AlN(0001), with NH2 on three in four of the top Al atoms and NH3 on the rest, carrying the product of N-H* + MoCl5 → N-MoCl4* + HCl, reaction MoCl4* + H2 → MoHCl3* + HCl, 1.00 nm² cell, gas at 10 Pa | transition-state theory on rev-vdW-DF2//r²SCAN+rVV10 (remark: not checked against measurements; the polar slab has an unscreened field; the precursor's own reaction is doubtful) | log10(r_net / s⁻¹) per site at 150 °C, competing reactions neglected: -12.8 | log10(r_net / s⁻¹) per site at 250 °C, competing reactions neglected: -9.7 | log10(r_net / s⁻¹) per site at 350 °C, competing reactions neglected: -7.7 | log10(r_net / s⁻¹) per site at 450 °C, competing reactions neglected: -6.2